Simulation summary

Compound & Symmetry & Case & expt. & Theory & Result \\
\hline
Ga5P3Te2S & Pmm2 & at 600 K & - & r2SCAN & median mean free path (MFP) of heat-conducting phonons 64 nm; v_median of heat-carrying phonons 2.2 km/s; median heat-carrier lifetime 26 ps \\
Gd₂OSe₂ & No. 62 & evaluated at temperature T = 600 K & - & r2SCAN & grain-interior phonon thermal conductivity parallel to a at 100 nm grain size 0.55 W/(m K); single-grain lattice thermal conductivity κ_l (b axis, 100 nm grain) 2.1 W/(m K); intragrain lattice thermal conductivity along c for a grain size of 100 nm 1.0 W/(m K) \\
NiGe₂ & No. 64 & - & - & r2SCAN & mean on-site interatomic force constant (IFC) for Ni 111 N/m; mean on-site interatomic force constant (IFC) for Ge 112 N/m \\
SnBe₂GeP₄ & No. 82 & - & - & r2SCAN & ω_max 609 cm⁻¹; highest Γ-point LO phonon wavenumber 609 cm⁻¹; ⟨ω_ph⟩ 320 cm⁻¹; θ_D (from mean phonon frequency) 614 K; largest phonon DOS gap 114 cm⁻¹; E_ZPE 59.5 meV per atom \\
NaLaS₂O₈ & No. 2 & - & - & r2SCAN & ε_∞ 2.81; lattice contribution to the static dielectric constant 6.79; refractive index (RI) 1.68; birefringence δ 0.075; R (below E_g) 0.064; electronic polarizability 13.5 Å³ per formula unit \\
hexagonal delafossite CuYO₂ & - & p-type conduction & - & r2SCAN + spin-orbit coupling & Seebeck coefficient (1e+18 cm⁻³ doping, 900 K) 890 uV/K; Seebeck coefficient (1e+19 cm⁻³ doping, 900 K) 692 uV/K; Seebeck coefficient (1e+20 cm⁻³ doping, 900 K) 493 uV/K; Seebeck coefficient (1e+21 cm⁻³ doping, 900 K) 294 uV/K \\
rocksalt ZrC & No. 225 & - & bulk modulus = 223 GPa (cubic, 293 K, polycrystal average from single-crystal data) & r2SCAN & pressure coefficient of the highest-frequency mode 3.9 cm-1/GPa; Grüneisen constant of the highest-frequency vibration 2.22; γ_min for phonon modes with ω ≥ 50 cm-1 2.22; elastic bulk modulus 230 GPa \\
CoSb₂O₆ & No. 136 & evaluated at temperature T = 300 K & - & r2SCAN+U & median mean free path (MFP) of heat-conducting phonons 87 nm; v_median of heat-carrying phonons 3.7 km/s; median heat-carrier lifetime 21 ps \\
Mo₃KSe₃ & No. 176 & - & - & HSE06 + spin-orbit coupling & intrinsic carrier concentration at 300 K 3.8e+19 per cm³; intrinsic carrier concentration at 600 K 5.8e+19 per cm³; intrinsic carrier concentration at 900 K 8.1e+19 per cm³ \\
IrSiTe & P21/c & - & - & r2SCAN & α_e 0.332; polaronic binding energy of a conduction electron 12 meV; effective mass of the electron polaron 1.3 m_e; hole Fröhlich parameter α_h 0.194; E_b (hole polaron) 7.2 meV; polaron mass for holes 0.38 m_e \\
SnFe₂Cu₆S₈ & No. 115 & - & - & r2SCAN & per-axis rms displacement of Cu atoms from equilibrium at 298 K 0.119 Å; per-axis rms displacement of Fe atoms from equilibrium at 298 K 0.088 Å; per-axis rms displacement of Sn atoms from equilibrium at 298 K 0.091 Å; per-axis rms displacement of S atoms from equilibrium at 298 K 0.094 Å \\
MnCoY₂O₆ & No. 14 & - & - & r2SCAN+U & axial thermal expansivity (1/a)(da/dT) at 300 K 10.2 10⁻⁶/K; coefficient of linear thermal expansion (CLTE) parallel to b at 300 K 3.4 10⁻⁶/K; c-axis CTE at 300 K 11.6 10⁻⁶/K \\